First-principles data

We ran r²SCAN on a neutral Si vacancy defect in Cu2SiTe4 (I-42m) (35-atom cell, from the pure elements) and found that its defect formation energy is 1.37 eV.